DFT results

1. amorphous 5:1:6 indium-gallium-zinc oxide, O atom (bonded to 1 In and 2 Zn; 3.39 Å from the defect) at an O vacancy holding two H (charge 0; as two H on metals; the missing O was bonded to 2 In and 1 Ga; nearest metals Ga at 1.8 Å, In at 2.1 Å, Zn at 3.0 Å, In at 3.2 Å and Zn at 3.4 Å): r2SCAN (remark: such values missed their lab check; a learned potential made the glass; includes a lasting rearrangement of the glass) NQCC C_Q for ¹⁷O 4.48 MHz, asymmetry parameter η of the electric field gradient tensor 0.37
2. Ta₂Si (No. 140), Ta self-interstitial (Taᵢ): RPBE (remark: not checked against measurements; its lowest form is Ta on Si's site plus Si interstitial) effective energy of formation of the defect at 300 °C, stoichiometric crystal 6.94 eV, binding energy (energy released on pairing) for Ta on Si's site and Si interstitial 1.35 eV
3. unsupported 4-cation-layer (101) slab cleaved from ferroelectric o-ZrO₂ (Pca21), polarization along c, 1 F⁻ adsorbed on the positive surface and 1 O replaced by F on the negative surface per 37 Å² cell: LDA on r²SCAN+rVV10 geometries (remark: not checked against measurements) E_surf (mean of both faces, relative to the crystal and free HF and H2O at 0 K) 1.13 J/m^2, energy above the monoclinic bulk (space group P21/c), with HF and H₂O referenced to the free molecules at 0 K 695.5 meV per cation, parent-crystal ΔE vs. bulk monoclinic (P21/c) 40.1 meV per cation, formation energy per surface charge pair from the bare film and HF, with H₂O as byproduct (negative values are favorable) -3.232 eV, vacuum level offset ΔE_vac (positive polar face minus negative polar face) -0.65 eV
4. gas-phase reaction Ag(dmae) → Ag + dmae, dmae: 2-dimethylaminoethoxo: r²SCAN-D4//PBE0-D3(BJ) (remark: not checked against measurements) bond dissociation energy at 298 K (as an enthalpy) 184.2 kJ mol⁻¹